Simulation summary

Within MACE-MPA-0 (machine-learned potential), Cu2 Hg1 S2 Sn1 Te2 in Fmm2 is found to have a cell volume per atom of 26.4 Å^3/atom. cubic Ti$_3$Sb (biaxially strained by -2.4% in the (001) plane) was studied in r2SCAN, where its near-Fermi-level density of states (DOS, window half-width ≈ 0.2 eV) equals 1.543 states/eV per atom, its strain energy equals 17.51 meV/atom and its avg. in-plane stress (+ = tension) equals -6.590 GPa. Within PBEsol, Cu2 In1 in C2/m is found to have a cell volume per atom of 14.8 Å^3/atom. Within SevenNet-l3i5 (machine-learned potential), YFe2NiGa4 in R-3m is found to have a C$_{44}$ of 39.77 GPa, a ν$_{VRH}$ of 0.353, a longitudinal sound speed in the polycrystalline material of 4.547 km s⁻¹, a transverse elastic wave velocity in the polycrystal of 2.169 km s⁻¹ and a Θ$_D$ (elastic) of 292.4 K.